Simulation summary

According to SevenNet-l3i5 (machine-learned potential), a (10-11)-oriented Zr3O2 surface [R-3c] (t_film = 13.8 Å) has a γ_surf of 0.7 J/m2.